crystal & case & functional & remark & result \\
\hline
gas-phase protolysis NiCp2 + HBr → NiCpBr + CpH & - & PBE0-D3(BJ)//ωB97X-D3(BJ) & the same calculation in ωB97M-V missed its lab check on activation energies; part of the path wasn't followed, so the barrier may be higher & activation enthalpy at 298 K relative to the separated reactants on the triplet surface 45.8 kJ mol⁻¹ \\
protolytic elimination of HBr from SiBr$_4$ + PH$_3$ to form PH$_2$SiBr$_3$ in the gas phase & - & ωB97M-V//ωB97X-D3(BJ) & this method missed its lab check on activation energies & activation enthalpy at 298 K relative to the separated reactants on the singlet surface 154.9 kJ mol⁻¹ \\
gas-phase abstraction Rh(MeCp)(chd) + F → Rh(cyclo[CH2CHCHCHCHCH])(MeCp) + HF & chd: 1,3-cyclohexadiene & PW6B95-D3(BJ)//ωB97X-D3(BJ) & the same calculation in ωB97M-V missed its lab check on activation energies & 298 K activation enthalpy for the doublet channel measured from the separated-reactant asymptote -162.8 kJ mol⁻¹ \\
the gas-phase protolysis WOF4 + CH3SH → WO(CH3S)F3 + HF & - & CCSD(T)//ωB97X-D3(BJ) & the same calculation in ωB97M-V missed its lab check on activation energies; the saddle lies below the separated products; its basis overbinds saddles with such heavy atoms, so the barrier is probably too low & activation enthalpy at 298 K relative to the separated reactants on the singlet surface 38.0 kJ mol⁻¹ \\
the gas-phase addition MoO2(acac)2 + NH3 → Mo(NH2O)(acac)2(OH) & acac: acetylacetonate & PW6B95-D3(BJ)//ωB97X-D3(BJ) & not checked against measurements & activation enthalpy at 298 K relative to the separated reactants on the triplet surface 278.7 kJ mol⁻¹ \\
protolytic elimination of HCl from WCl$_5$F + HF to form WCl$_4$F$_2$ in the gas phase & - & ωB97M-V//ωB97X-D3(BJ) & this method missed its lab check on activation energies & activation enthalpy at 298 K relative to the separated reactants on the singlet surface 65.3 kJ mol⁻¹ \\
gas-phase oxidative addition IrCp(CO) + HBr → IrHCpBr(CO) & - & r²SCAN-D4//ωB97X-D3(BJ) & the same calculation in ωB97M-V missed its lab check on activation energies; strong spin-orbit coupling is left out & activation enthalpy at 298 K relative to the separated reactants on the triplet surface -42.0 kJ mol⁻¹ \\
protolytic elimination of HBr from BBr$_3$ + CH$_3$CH(CH$_3$)OH to form BBr$_2$OCH(CH$_3$)$_2$ in the gas phase & - & PBE0-D3(BJ)//ωB97X-D3(BJ) & the same calculation in ωB97M-V missed its lab check on activation energies & activation enthalpy at 298 K relative to the separated reactants on the singlet surface -6.5 kJ mol⁻¹ \\
gas-phase reaction of the precursor Rh(C$_2$H$_4$)$_2$(acac) with the co-reactant HI, giving RhH(C$_2$H$_4$)$_2$(acac)I by oxidative addition & acac: acetylacetonate & PW6B95-D3(BJ)//ωB97X-D3(BJ) & the same calculation in ωB97M-V missed its lab check on activation energies; part of the path wasn't followed, so the barrier may be higher & activation enthalpy at 298 K relative to the separated reactants on the singlet surface 7.7 kJ mol⁻¹ \\
the gas-phase ligand exchange BHCl2 + SiH4 → BH2Cl + SiH3Cl & - & CCSD(T)//ωB97X-D3(BJ) & not checked against measurements & activation enthalpy at 298 K relative to the separated reactants on the singlet surface 90.5 kJ mol⁻¹ \\
gas-phase reaction CpRu(CO)₂Et + CH$_3$SH → Ru(C$_2$H$_5$)(CH$_3$S)(CO)$_2$ + cyclopentadiene & - & ωB97M-V//ωB97X-D3(BJ) & this method missed its lab check on activation energies; the saddle lies below the separated products; part of the path wasn't followed, so the barrier may be higher & activation enthalpy at 298 K relative to the separated reactants on the singlet surface 121.0 kJ mol⁻¹ \\
gas-phase ligand exchange PtH(MeCp)(CH3)2 + BH3 → PtH2(MeCp)(CH3) + BH2CH3 & - & r²SCAN-D4//ωB97X-D3(BJ) & not checked against measurements; a lower saddle may exist & activation enthalpy at 298 K relative to the separated reactants on the singlet surface 48.3 kJ mol⁻¹ \\